First-principles data

Th2Pd2In [P4/mbm]
functional: r²SCAN
volume: 24.0 Å³ per atom

HgSb2SeSCl2 [Cm]
functional: PBEsol
remark: doubtful
mean electronic relative permittivity: 10.40
long-wavelength refractive index (mean over directions): 3.225

Ti3MoCo2Si3 (0 1 0) surface [Amm2], 5.4 Å film
functional: SevenNet-l3i5 (machine-learned potential)
surface energy: 2.37 J/m²

ScHfN2 [P4/mmm], Sn incorporated on the Hf sublattice, 1 in 8
functional: r²SCAN
remark: doubtful
substitution energy: 6.59 eV

ZrWN [P4/nmm], F substituting for N, 1 in 8
functional: r²SCAN
density of states within about 0.4 eV of the Fermi level: 0.824 states/eV per atom

UPtGa [P-62m]
functional: HSE06
computed band gap: 0.00 eV
observed: band gap 0 eV (ZrNiAl type, a metal, no gap)

CaY2SnN [P4/mmm], neutral Sn interstitial, 30-atom cell
functional: r²SCAN
density of states within about 0.4 eV of the Fermi level: 0.321 states/eV per atom

TaW2MoAs6 [Cm], neutral W vacancy (6-fold site), 30-atom cell, from the pure elements
functional: PET-OMAD-S (machine-learned potential)
formation energy: 2.05 eV

Y3PSe2, (10-10) film, about 14 Å thick ({211} on the underlying cubic axes), with La for the outermost Y
functional: r²SCAN
work function: 2.66 eV

V2Cr3 [I4/mmm], neutral Cr antisite on the vanadium site, 25-atom cell, V-rich
functional: optB88-vdW
remark: doubtful: it includes the strain energy of another functional's geometry
formation energy: 0.26 eV

TiPdNiAl [F-43m], (110) surface, 12.8 Å film
functional: HSE06
density of states within about 0.2 eV of the Fermi level: 0.493 states/eV per atom

CoRh3Te4Br4 [R3m]
functional: r²SCAN+rVV10
formation energy: -0.58 eV per atom

wolframite-type GaNbO4 (0 1 0) surface, 11.1 Å film
functional: WC
remark: doubtful: it includes the strain energy of another functional's geometry
surface energy: 1.27 J/m²

TiRhAs (10-10) surface [P-62m], 22.3 Å film
functional: HSE06
remark: doubtful: it includes the strain energy of another functional's geometry
surface energy: 2.07 J/m²

ordered MgTe0.75S0.25 [Amm2]
functional: PBEsol
formation energy: -0.91 eV per atom

MgRh2Si [Cmcm], neutral Si vacancy, 24-atom cell
functional: HISS
density of states within about 0.4 eV of the Fermi level: 0.353 states/eV per atom

FeRhCu2 (1 0 0) surface [I-4m2], 5.5 Å film
functional: HSEsol
density of states within about 0.2 eV of the Fermi level: 0.315 states/eV per atom
spin polarisation near the Fermi level: -19.90 %
largest spin moment on one atom: 3.583 μB

In2Al3P3Sb2 (11-20) surface [R3m], 8.3 Å film
functional: HISS
remark: doubtful: it includes the strain energy of another functional's geometry
surface energy: 0.57 J/m²

NaCuZrTe3 (0 0 1) surface [Pnma], 5.4 Å film
functional: HSE06
ionization potential: 5.18 eV

KGeO6I [P312], (11-20) surface, 10.1 Å film
functional: PBEsol
surface energy: 0.91 J/m²

Pb4SnS4Se [C2/m], neutral Sn interstitial, 30-atom cell, from the pure elements
functional: PBEsol
formation energy: 2.51 eV

Ag5SnSe6 [C2/m], (010) surface, 17.3 Å film
functional: r²SCAN+SOC
density of states within about 0.2 eV of the Fermi level: 0.496 states/eV per atom

Pb4F7I [Cmcm], neutral F vacancy (11-fold site), 24-atom cell
functional: SCAN+rVV10
net spin moment of the cell: 1 μB
largest spin moment on one atom: 0.131 μB

Pd2AgCuIn [R3m], neutral Ag antisite on the In site, 35-atom cell
functional: optPBE-vdW
density of states within about 0.4 eV of the Fermi level: 0.552 states/eV per atom

YScCS [P63mc]
functional: HSE06
lattice constant a: 3.573 Å
lattice constant c: 12.39 Å
density: 4.312 g/cm³
mean distance to the nearest neighbour: 2.482 Å
shortest distance between two atoms: 2.392 Å

LiVSe2 [R3m], Mg incorporated on the vanadium sublattice, 1 in 7
functional: MS-B86bl
remark: doubtful: it includes the strain energy of another functional's geometry
substitution energy: -1.08 eV

Ge [I4/mmm]
functional: PBEsol
density of states within about 0.4 eV of the Fermi level: 0.444 states/eV per atom

Y5Co2Si [Fmmm], Fe incorporated on the Co sublattice (site 1 of 2), 1 in 8
functional: MACE-MPA-0 (machine-learned potential)
substitution energy: 0.45 eV

elpasolite Rb2NaCrF6 (1 1 0) surface, 11.9 Å film
functional: LDA
largest spin moment on one atom: 2.955 μB

MoCuRu3Ni3 [Pmm2]
functional: r²SCAN+rVV10
volume: 12.4 Å³ per atom

MgV2O2F8 [C2/m], sheet, 1 layer
functional: r²SCAN+D3(BJ)
cleavage energy: 0.17 J/m²

Pd9Sn2Bi [P4/mmm]
functional: PBEsol
density of states within about 0.4 eV of the Fermi level: 0.345 states/eV per atom
shear modulus (Hill average): 61.13 GPa
Young's modulus (Hill average): 163.7 GPa
elastic constant C11: 233.9 GPa
elastic constant C12: 134.6 GPa
elastic constant C13: 138.4 GPa